Simulation summary

Ca5Au2 (C2/c), (001) surface, 7.6 Å film by r2SCAN → surface energy γ 0.7 J m-2